Simulation summary

ordered Hf₀.₅Zr₀.₅O₂ in Pc, no. 7, substitutional Ge impurity at the Hf site, net spin 0 μB at charge 0 and 1 μB at charge -1 by HSE06 (remark: one charge is never the lowest (negative U); the host also self-traps holes; such energies were too low in their lab check) => classical (Franck-Condon) emission energy for radiative hole capture at charge -1 2.34 eV
cubic diamond (C), substitutional O, net spin 0 μB at charge 0 and 1 μB at charge -1 by DD-r²SCAN (remark: the spin is unsure; may be a broken-symmetry spin state; such values missed their lab check) => Eem^vert (e⁻ capture, initial q = 0) 1.06 eV, vertical optical ionization energy, electron to the conduction band, initial charge state -1 1.45 eV, classical (Franck-Condon) emission energy for radiative hole capture at charge -1 4.14 eV, vertical optical ionization energy, hole to the valence band, initial charge state 0 4.52 eV
cubic BN, substitutional C impurity at the N site, net spin 0 μB at charge +1 and 1 μB at charge 0 by HSE06 (remark: such energies were too low in their lab check) => Eem^vert (e⁻ capture, initial q = +1) 4.45 eV, vertical optical ionization energy, hole to the valence band, initial charge state +1 1.34 eV
monoclinic ZrO2 in P21/c, Tc on Zr's site, net spin 1 μB at charge +2 and 2 μB at charge +1 by HISS (remark: such values missed their lab check) => Eem^vert (e⁻ capture, initial q = +2) 3.67 eV, vertical optical ionization energy, electron to the conduction band, initial charge state +1 5.86 eV
beta-Ga2O3 in C2/m, Se on O's site, on the O site with 3 Ga neighbours at a mean 1.91 Å, net spin 1 μB at charge +3 and 0 μB at charge +2 by r2SCAN (remark: one charge is never the lowest (negative U); such energies were too low in their lab check) => Eem^vert (e⁻ capture, initial q = +3) 1.87 eV
cubic BAs in F-43m, vacancy of As, net spin 1 μB at charge 0 and 0 μB at charge -1 by HISS (remark: the same atoms are lower as another defect; the spin is unsure; may be a broken-symmetry spin state; such values missed their lab check) => Eem^vert (e⁻ capture, initial q = 0) 0.91 eV, vertical optical ionization energy, electron to the conduction band, initial charge state -1 1.07 eV, classical (Franck-Condon) emission energy for radiative hole capture at charge -1 1.08 eV, vertical optical ionization energy, hole to the valence band, initial charge state 0 1.24 eV
β-SiC, C vacancy, net spin 0 μB at charge +2 and 1 μB at charge +1 by HISS (remark: such values missed their lab check) => Eem^vert (e⁻ capture, initial q = +2) 0.11 eV, vertical optical ionization energy, electron to the conduction band, initial charge state +1 1.34 eV, classical (Franck-Condon) emission energy for radiative hole capture at charge +1 1.42 eV, vertical optical ionization energy, hole to the valence band, initial charge state +2 2.65 eV
rutile GeO₂ in P4₂/mnm, no. 136, substitutional W impurity at the Ge site, net spin 0 μB at charge +2 and 1 μB at charge +1 by r2SCAN (remark: such energies were too low in their lab check) => Eem^vert (e⁻ capture, initial q = +2) 0.93 eV, vertical optical ionization energy, hole to the valence band, initial charge state +2 1.58 eV
corundum (Al₂O₃), defect pair of H at an interstitial site and a substitutional Mg impurity at the Al site, net spin 1 μB at charge -1 and 0 μB at charge -2, in a metastable form at charge -1 by DD-r²SCAN (remark: one charge is never the lowest (negative U); the pair isn't bound at some charges; such values missed their lab check) => Eem^vert (e⁻ capture, initial q = -1) 1.09 eV, vertical optical ionization energy, electron to the conduction band, initial charge state -2 6.52 eV, classical (Franck-Condon) emission energy for radiative hole capture at charge -2 3.63 eV, vertical optical ionization energy, hole to the valence band, initial charge state -1 9.06 eV
wurtzite ZnO in P6₃mc, no. 186, defect pair of a Zn vacancy and a substitutional Cu impurity at the Zn site, net spin 4 μB at charge +1 and 3 μB at charge 0 by HSE06 (remark: the spin is unsure; such energies were too low in their lab check) => Eem^vert (e⁻ capture, initial q = +1) 1.44 eV, vertical optical ionization energy, hole to the valence band, initial charge state +1 1.11 eV
bixbyite In₂O₃, substitutional Se impurity at the O site, net spin 1 μB at charge +3 and 0 μB at charge +2, in a metastable form at charge +3 by HSE06 (remark: it has rearranged away from the named sites; one charge is never the lowest (negative U); such energies were too low in their lab check) => Eem^vert (e⁻ capture, initial q = +3) 1.61 eV
hexagonal La₂O₃ in P-3m1, no. 164, substitutional Sb impurity at the La site, net spin 0 μB at charge +2 and 1 μB at charge +1, in a metastable form at charge +1 by r2SCAN (remark: one charge is never the lowest (negative U); the host also self-traps holes; such energies were too low in their lab check) => classical (Franck-Condon) emission energy for radiative hole capture at charge +1 0.29 eV